Calculated properties

LaCrO3 in Pm-3m, on the lattice of LaVO3 by PBEsol -> mean nearest-neighbour distance 2.078 angstrom, ⟨d⟩ from the Cr site to its 6 NNs 1.919 angstrom
I1 K2 Mn1 P1 in Ima2, No. 46, +3% biaxial strain in (100), no Poisson relaxation by PBE (remark: not the ground state) -> mean nearest-neighbour distance 2.983 angstrom, d_min(P–first shell) 2.374 angstrom, distance from phosphorus to the furthest atom in its first coordination sphere 2.374 angstrom
C1 Hf1 N1 Zr1 in R3m, No. 160, -2.4% biaxial strain in (0001), no Poisson relaxation by PBEsol -> mean nearest-neighbour distance 2.244 angstrom, d_min(Zr–first shell) 2.262 angstrom, distance from zirconium to the furthest atom in its first coordination sphere 2.281 angstrom
Ba2YNbO6 in Fm-3m, +2% biaxial strain in the (111) plane, other dimensions held by PBEsol -> mean nearest-neighbour distance 2.222 angstrom, d_min(Ba–first shell) 2.963 angstrom, distance from barium to the furthest atom in its first coordination sphere 3.034 angstrom
In4Al2N3P3 in Cm, +6.75% shear strain between [010] and [100] by PBE -> mean nearest-neighbour distance 2.134 angstrom, d_min(Al–first shell) 1.878 angstrom, distance from aluminum to the furthest atom in its first coordination sphere 2.010 angstrom
Al1 O4 Ta1 in P2/c, No. 13 by PBEsol -> mean nearest-neighbour distance 1.901 angstrom, unit-cell parameter a 4.529 angstrom, lattice constant b 5.457 angstrom, lattice constant c 4.888 angstrom, ∠(a, c) of the conventional cell 91.40 degrees, ⟨d⟩ from the Al site to its 8 NNs 2.179 angstrom
ilmenite-type ZnTiO3 in R-3, +2.4% uniaxial strain along [11-20], other dimensions held by PBE -> mean nearest-neighbour distance 1.925 angstrom, d_min(Zn–first shell) 2.053 angstrom, distance from zinc to the furthest atom in its first coordination sphere 2.317 angstrom
Ca1 O2 Pd1 in Imma, No. 74, same cell size and shape as PbPdO2 by PBEsol -> mean nearest-neighbour distance 2.070 angstrom, ⟨d⟩ from the Ca site to its 4 NNs 2.236 angstrom
Co2 Nb1 in Fd-3m, No. 227, same cell size and shape as NbRu2 by PBEsol -> mean nearest-neighbour distance 2.668 angstrom, ⟨d⟩ from the Co site to its 6 NNs 2.523 angstrom
PdTa2S2Se4 in C2/m, +2% biaxial strain in the (010) plane, other dimensions held by PBE+D3(BJ) -> mean nearest-neighbour distance 2.479 angstrom, d_min(Ta–first shell) 2.482 angstrom, distance from tantalum to the furthest atom in its first coordination sphere 2.764 angstrom
H2 O1 in P42nm, No. 102, [001] axis strained by +3.6%, remaining dimensions unchanged by r2SCAN+D3(BJ) -> mean nearest-neighbour distance 0.983 angstrom, d_min(H–first shell) 0.983 angstrom, distance from hydrogen to the furthest atom in its first coordination sphere 0.983 angstrom
chalcopyrite CuBS2, +1% biaxial strain in (001), no Poisson relaxation by PBEsol -> mean nearest-neighbour distance 2.026 angstrom, d_min(S–first shell) 1.949 angstrom, distance from sulfur to the furthest atom in its first coordination sphere 1.949 angstrom
Zn3InScO6 in R3m, +3% uniaxial strain along [11-20], other dimensions held by r2SCAN -> mean nearest-neighbour distance 2.007 angstrom, d_min(Zn–first shell) 1.948 angstrom, distance from zinc to the furthest atom in its first coordination sphere 2.076 angstrom
Hf2 N3 Ti1 in I4/mmm, No. 139, [110]–[001] shear strain: +1.5% by PBE -> mean nearest-neighbour distance 2.186 angstrom, d_min(Hf–first shell) 2.142 angstrom, distance from hafnium to the furthest atom in its first coordination sphere 2.327 angstrom
C1 Ge2 Si2 Sn1 in Imm2, No. 44, +3.6% biaxial strain in (100), no Poisson relaxation by PBE -> mean nearest-neighbour distance 2.178 angstrom, d_min(Sn–first shell) 2.344 angstrom, distance from tin to the furthest atom in its first coordination sphere 2.344 angstrom
Y5InN6 in C2/m, on the lattice of Sc5InN6 by PBEsol -> mean nearest-neighbour distance 2.240 angstrom, ⟨d⟩ from the Y site to its 6 NNs 2.252 angstrom